Simulation summary

Al(SiH3) insertion into H3Si-SiH3 by ωB97M-V (Psi4) -> energy barrier of the insertion reaction 35.48 kJ mol⁻¹
the insertion of SiH(SiH3) into H3Si-SH by CCSD(T) at the basis limit -> energy barrier of the insertion reaction -41.37 kJ mol⁻¹, overall reaction energy -228.50 kJ mol⁻¹